Computed values

Mn5CdS6 [C2/m] was studied in PBE (remark: not the ground state), where its computed band gap equals 0.0 eV.

Within HSE06@PBE, SnGe2Si3N8 [C2] ((001) in-plane biaxial strain of -2.4%) is found to have a computed band gap of 3.8 eV.

Within r²SCAN, MgCu2-type SrAl2 [Fd-3m] is found to have a K0 of 52 GPa.

Within r²SCAN, Cd4N6ICl [C2] is found to have an average N-site bond length (2 nearest neighbors) of 1.463 Å.

HfBaO2S [P4/mmm] (under 3 GPa) was studied in SevenNet-l3i5 (machine-learned potential), where its Voigt–Reuss–Hill shear modulus equals 72.01 GPa, its VRH Young's modulus equals 179.6 GPa, its single-crystal elastic constant C11 equals 297.6 GPa, its single-crystal elastic constant C12 equals 117.8 GPa, its single-crystal elastic constant C13 equals 37.96 GPa and its single-crystal elastic constant C33 equals 160.7 GPa.

SnGe7 [P3m1] was studied in optB86b-vdW, where its volume equals 25 Å³ per atom.

BaCoNiF6 [Cc] was studied in r²SCAN, where its magnetization M equals 0.1 μB per atom.

Ti2ZrHfSi4 [Pmmm] was studied in PET-OMat-S (machine-learned potential), where its volume equals 16 Å³ per atom.

Within PBEsol, TiZr2N3 [P-3m1] ((0001) in-plane biaxial strain of -0.5%) is found to have a computed band gap of 0.0 eV.

Nb2C (diniobium carbide) [P-3m1] ((0001) in-plane biaxial strain of -1%) was studied in PBE, where its min. optical phonon freq. at Γ (imag. as negative) equals 150.5 cm-1.

Within HSE06@PBE, CdZnSnGeO6 [R3] (+5.4% shear strain between [0001] and [1-100]) is found to have a computed Eg (direct) of 3.336 eV.

Hg2Cd5S7 [R3m] was studied in PET-OMat-S (machine-learned potential) (remark: without LO-TO splitting), where its highest Γ-point phonon frequency equals 280 cm-1.